Crystal  Symmetry  System  Functional  Remark  Result
Hf2Ga2Al (100) surface  Fdd2  11.6 Å thin film  r2SCAN+SOC  -  density of states within about 0.2 eV of the Fermi level 0.535 states/eV per atom
Ti6Fe4AlIn  I4/mmm  -  SevenNet-0 (machine-learned potential)  -  bulk modulus 116 GPa
TiMoSi  Pnma  -  PBEsol+DMFT  -  calculated band gap 0.00 eV
TaMo4  I4/mmm  Mo-site Mn (Mn_Mo) (8-fold site), sublattice concentration 1/20  HSE06  doubtful: it includes the strain energy of another functional's geometry  substitution energy 1.22 eV
Cs2Cu2SSe (010) surface  Amm2  5.4 Å thin film  HSE12s  -  electron affinity 0.78 eV
PdAu7  Fm-3m  Au-site Ag (Ag_Au) (next to 12 Au), 3.57% Ag doping  r2SCAN  doubtful: the k-mesh, or the interpolation on it, may be too coarse  density of states within about 0.4 eV of the Fermi level 0.268 states/eV per atom
NiAs-type IrSn (100) surface  -  10.0 Å thin film  SOGGA  -  calculated band gap 0.00 eV
Rh2Pt4In3Sn5  Pm  -  PBEsol  -  volume 20.4 Å³/atom
Zr2AuAg  P4mm  -  PBEsol  -  elastic Debye temperature 294.4 K
NiAs-type magnesium selenide (11-20) surface  -  11.5 Å thin film  WC  doubtful: it includes the strain energy of another functional's geometry  surface energy 0.65 J/m2
Mg2LaSi2  P4/mmm  neutral interstitial Si (Si_i), 40 atoms per supercell  r2SCAN  -  density of states within about 0.4 eV of the Fermi level 0.317 states/eV per atom
Co2PtTe4  I41/amd  Se substituting for Te, 1 in 16  BEEF-vdW  doubtful: it includes the strain energy of another functional's geometry  substitution energy 0.03 eV
MgLaAg2  P63/mmc  Ag-site Cd (Cd_Ag), sublattice concentration 1/16  PET-OMAD-S (machine-learned potential)  -  substitution energy -0.04 eV
MgCd6Se3Te4  R3m  neutral missing Te atom (V_Te) (site 1 of 4), 42 atoms per supercell  HSE06  -  calculated widest gap near the Fermi level 1.250 eV; calculated gap between filled and empty levels 1.250 eV
In5Al2PAs6  Imm2  neutral missing As atom (V_As) (site 1 of 6), 28 atoms per supercell, pure elements as reference  r2SCAN  -  defect formation energy 4.08 eV
D022 VPd3  -  vanadium-site Nb (Nb_V), sublattice concentration 1/8  HSE06  doubtful: it includes the strain energy of another functional's geometry  substitution energy -1.44 eV
MgScIrNi (110) surface  F-43m  11.0 Å thin film  r2SCAN  -  surface energy 1.70 J/m2
TiNbSi4  C2/m  -  r2SCAN  -  density of states within about 0.4 eV of the Fermi level 0.386 states/eV per atom
rock-salt cadmium selenide  -  Se-site I (I_Se), sublattice concentration 1/16  optB88-vdW  -  calculated gap between filled and empty levels 0.000 eV
CdZn5Se3Te3  Cm  Zn-site Au (Au_Zn) (site 3 of 5), sublattice concentration 1/15  AM05  doubtful: it includes the strain energy of another functional's geometry  substitution energy 1.81 eV
K2AsOF5  I4mm  -  OFR2  doubtful  hole mass (harmonic mean over directions) 3.286 m_e
Hf2Zr2TiN5  I4mm  -  r2SCAN+SOC  -  density of states within about 0.4 eV of the Fermi level 0.355 states/eV per atom
InGaNAs  Cm  N-site C (C_N) (next to 1 Ga and 3 In), sublattice concentration 1/8  r2SCAN  -  density of states within about 0.4 eV of the Fermi level 0.155 states/eV per atom
nickel(II) selenide  R-3m  Ni-site Cu (Cu_Ni), sublattice concentration 1/14  HSE06+D3(BJ)  -  density of states within about 0.4 eV of the Fermi level 0.472 states/eV per atom
Co2HfCSi  Cmcm  neutral O interstitial (O_i), 30 atoms per supercell, pure elements as reference  r2SCAN  doubtful  defect formation energy 0.57 eV
CaCuP2 (001) surface  Cmcm  12.8 Å thin film  LDA  doubtful: it includes the strain energy of another functional's geometry  surface energy 0.75 J/m2
RuIrCo3  -  (010)-cut slab, ca. 7 Å thick, in the ordered crystal's own setting  HSE06  -  density of states within about 0.2 eV of the Fermi level 0.378 states/eV per atom; spin polarisation near the Fermi level -28.33 %; largest spin moment on one atom 2.231 μB
La2FeSnO6 (11-20) surface  R-3  8.7 Å thin film  HSE06  not the ground state; doubtful: the cell's symmetry or starting geometry may have kept it from a lower structure  calculated band gap 0.00 eV
ordered In0.5Ga0.5P  R3m  neutral missing P atom (V_P) (site 7 of 8), 48 atoms per supercell  PBEsol  -  calculated gap between filled and empty levels 0.000 eV
TiNiSi4  C2/m  neutral antisite Ni on the Si sublattice (Ni_Si) (next to 3 Si and 4 Ti), 36 atoms per supercell  PBEsol  -  density of states within about 0.4 eV of the Fermi level 0.394 states/eV per atom
NbWMoSe6  Cm  Se-site Bi (Bi_Se) (site 3 of 6), sublattice concentration 1/18  rev-vdW-DF2  doubtful: it includes the strain energy of another functional's geometry  substitution energy 2.21 eV
PdSnF6  R-3m  -  PBEsol+DMFT  -  largest lasting moment of a d shell in the paramagnet 0.023 μB; largest instantaneous moment of a d shell 1.018 μB